MACE-MPA-0 (machine-learned potential) predicts that monoclinic IrCo [C2/m] has a shear modulus (Hill average) of 144.6 GPa, a Young's modulus (Hill average) of 368.8 GPa, a Poisson's ratio (Hill average) of 0.275, a longitudinal speed of sound in a polycrystal of 5.348 km/s, a transverse speed of sound in a polycrystal of 2.978 km/s and an elastic Debye temperature of 422.2 K.

r²SCAN predicts that tetragonal ordered Cd0.5Hg0.5Se [P-4m2] has a shear modulus (Hill average) of 14.35 GPa, a Young's modulus (Hill average) of 39.34 GPa, an energy relative to the Pmn21 structure of 0.79 meV/atom, a Poisson's ratio (Hill average) of 0.371, a longitudinal speed of sound in a polycrystal of 3.238 km/s and a transverse speed of sound in a polycrystal of 1.467 km/s.

PET-MAD-S 1.6 (machine-learned potential) gives cubic Ca3GeSe4 [Pm-3m] a shear modulus (Hill average) of 33.47 GPa, a Young's modulus (Hill average) of 82.53 GPa, an elastic constant C11 of 117.6 GPa, an elastic constant C12 of 18.49 GPa, an elastic constant C44 of 25.61 GPa and a Poisson's ratio (Hill average) of 0.233.

GGA-PBEsol predicts that K2Na2OI2 [I4/mmm] has a shear modulus (Hill average) of 7.97 GPa, a Young's modulus (Hill average) of 20.78 GPa, an elastic constant C11 of 33.80 GPa, an elastic constant C12 of 2.67 GPa and an elastic constant C13 of 11.66 GPa.